| formula | symmetry | functional | bulk modulus [GPa] |
|---|---|---|---|
| monoclinic FePd2F8 | C2/m | r2SCAN+U | 54 |
| Sr7Sb3N2 | I4/mmm | r2SCAN+rVV10 | 46 |
| Y2CoAl8 | P4/mmm | r²SCAN | 93 |
| hexagonal La7Ni3 | P6_3mc | r²SCAN | 42 |
| orthorhombic potassium manganese chloride | Pnma | r2SCAN+U | 25 |
| ScTaNbO6 | P42nm | r²SCAN | 223 |
| tetragonal SrY2Ir2 | I4/mmm | r²SCAN | 82 |
| tetragonal MgIr4 | I4/m | r²SCAN | 267 |
| La2CuZn2 | C2/m | r²SCAN | 52 |
| hexagonal Ba3Ga2Al4 | P-6m2 | r²SCAN | 39 |
| Sc5Rh2In4 | Pbam | r²SCAN | 88 |
| tetragonal Ni12Zn3Al | P4/mmm | r²SCAN | 195 |